1. Y5Sb4Se in I4/mmm, no. 139: r2SCAN+rVV10 plasma frequency 3.05 eV, rms band velocity at the Fermi level 6.88 ×10⁵ m/s, figure of merit ρ0λ 37.2 ×10⁻¹⁶ Ω m², lowest plasma frequency ωp 2.68 eV, maximum Drude plasma frequency 3.21 eV, electrical resistivity times electron mean free path (ρ·λ) for transport along the best axis 33.5 ×10⁻¹⁶ Ω m²
2. Pt5AuSi in P4/mmm, no. 123: r²SCAN plasma frequency 6.46 eV, rms band velocity at the Fermi level 6.13 ×10⁵ m/s, figure of merit ρ0λ 8.19 ×10⁻¹⁶ Ω m², lowest plasma frequency ωp 5.44 eV, maximum Drude plasma frequency 6.92 eV, electrical resistivity times electron mean free path (ρ·λ) for transport along the best axis 7.48 ×10⁻¹⁶ Ω m²
3. CaYPt4In2 in P-6m2, no. 187: r²SCAN plasma frequency 4.68 eV, rms band velocity at the Fermi level 6.89 ×10⁵ m/s, figure of merit ρ0λ 16.2 ×10⁻¹⁶ Ω m², lowest plasma frequency ωp 3.98 eV, maximum Drude plasma frequency 4.99 eV, electrical resistivity times electron mean free path (ρ·λ) for transport along the best axis 14.7 ×10⁻¹⁶ Ω m²
4. Sc5AuGa2 in I4/mcm, no. 140: r²SCAN plasma frequency 1.69 eV, rms band velocity at the Fermi level 1.62 ×10⁵ m/s, figure of merit ρ0λ 30.8 ×10⁻¹⁶ Ω m², lowest plasma frequency ωp 1.21 eV, maximum Drude plasma frequency 1.89 eV, electrical resistivity times electron mean free path (ρ·λ) for transport along the best axis 25.8 ×10⁻¹⁶ Ω m²